Simulation summary

| Crystal | Symmetry | Theory | Magnetic moment [μ_B/atom] |
|---|---|---|---|
| NiPt2B | No. 62 | r2SCAN | 0.00 |